Calculated properties

At the DFT-HSE06 level, magnesium cadmium hafnium oxide (Mg3Cd3HfO8) (space group C2/m) (remark: doubtful: it includes the strain energy of another functional's geometry) shows a ΔH_mix relative to Mg6HfO8 (Fm-3m) and Cd6HfO8 (Fm-3m) of 69.48 meV per atom.